DFT results

| Compound | Symmetry | Theory | Result |
|---|---|---|---|
| Fe₄Ge | P1̄, No. 2 | DFT-r2SCAN | elastic constant (C11) 260 GPa; elastic constant (C12) 127 GPa; elastic constant (C13) 114 GPa; elastic constant (C22) 274 GPa; elastic constant (C23) 97.3 GPa; elastic constant (C33) 293 GPa |
| Ca₄FeO₅ | C2/m, No. 12 | r2SCAN+U | elastic constant (C44) 68.2 GPa; elastic constant (C55) 81.2 GPa; elastic constant (C66) 75.7 GPa; elastic constant (C15) -9.6 GPa; elastic constant (C25) -4.6 GPa; elastic constant (C35) -8.8 GPa |
| Ca₂Ni₃Sn | R3̄m, No. 166 | DFT-r2SCAN | elastic constant (C11) 144 GPa; elastic constant (C12) 44.6 GPa; elastic constant (C13) 65.4 GPa; elastic constant (C33) 160 GPa; elastic constant (C44) 26.7 GPa; elastic constant (C14) 6.8 GPa |
| CoRh₂ | Cm, No. 8 | DFT-r2SCAN | elastic constant (C46) 5.2 GPa |
| Ca₂IrZn₃ | P6₃/mmc, No. 194 | DFT-r2SCAN | elastic constant (C11) 102 GPa; elastic constant (C12) 50.2 GPa; elastic constant (C13) 60.5 GPa; elastic constant (C33) 150 GPa; elastic constant (C44) 41.2 GPa |
| YVO₃ | C2/c, No. 15 | r2SCAN+U | elastic constant (C44) 85.6 GPa; elastic constant (C55) 75.6 GPa; elastic constant (C66) 54.7 GPa; elastic constant (C15) 12.1 GPa; elastic constant (C25) 6.7 GPa; elastic constant (C35) 38.7 GPa |
| CsBa₂Br₅ | P2₁/c, No. 14 | r2SCAN+rVV10 | elastic constant (C11) 37.2 GPa; elastic constant (C12) 18.7 GPa; elastic constant (C13) 15.2 GPa; elastic constant (C22) 34.6 GPa; elastic constant (C23) 11.1 GPa; elastic constant (C33) 25.6 GPa |
| FeTeS | Pmn2₁, No. 31 | DFT-r2SCAN | elastic constant (C11) 222 GPa; elastic constant (C12) 37.1 GPa; elastic constant (C13) 70.8 GPa; elastic constant (C22) 285 GPa; elastic constant (C23) 46.3 GPa; elastic constant (C33) 229 GPa |